When the etch step (*O)3SiF + HCl(g) → (*O)2SiClF + *OH (HCl breaking the Si-O back bond) on amorphous SiO2 with 4.1 F per nm² (at the Si that starts bonded to F at 1.56, O at 1.61, O at 1.62 and O at 1.64 Å, whose 1.64 Å bond breaks, 1.45 nm² cell) is calculated with r²SCAN+rVV10 (remark: one patch of a glass that a learned potential made; one site of one small amorphous model; the surface is metastable, as it has a lower form; charges from the smooth valence density), the Bader charge QB (reacting O, TS) is -1.56 e, the Bader charge QB (reacting Si, TS) is 3.22 e, the Bader charge QB (reacting Cl, TS) is -0.66 e and the Bader charge QB (reacting H, TS) is 0.63 e.